SevenNet-0 (machine-learned potential) predicts that Sn2CGe in R3m (remark: doubtful: it relaxed to a cell whose proportions differ from the given one's by over 8%) has a lowest optical phonon at the zone centre (negative if imaginary) of 55.03 cm⁻¹.
rVV10 predicts that rhombohedral Ge1 S4 Sb1 Sc1 in R3m has a lattice constant a of 3.808 Å, a lattice constant c of 38.51 Å, a density of 3.786 g/cm³ and a mean distance to the nearest neighbour of 2.594 Å.
DFT (PBE) gives tetragonal Al1 Cu1 Se4 Si1 in I$\bar{4}$ a static dielectric constant of 10.2.
DFT-LDA gives monoclinic Al8 As5 P3 in Pm (-1.2% uniaxial strain along [001]) a volume of 21.3 Å³ per atom.